DFT results

potassium magnesium uranium sulfide K2MgUS4 (P2/m) / r2SCAN+rVV10 / abs(m_spin) on U (SOC) 1.78 μ_B / total spin magnetic moment with spin-orbit coupling 1.91 μB per formula unit